First-principles data

HSE06 run on BaPb2Si3O9 (C2/c) finished: theoretical band gap Eg = 5.05 eV
HSE06 run on hexagonal CsMnH3 (No. 194) finished: theoretical band gap Eg = 2.41 eV
HSE06 run on tetragonal Ca2ThGeMo2O12 (No. 88) finished: theoretical band gap Eg = 4.58 eV
r²SCAN run on triclinic CuWMoO7 (No. 2) finished: theoretical band gap Eg = 1.26 eV